Simulation summary

With SevenNet-0 (machine-learned potential), we obtain for LaPd2AsP (I4mm) an energy of mixing from LaPd2As2 and LaPd2P2 in the I4/mmm structure of -6.940 meV/atom.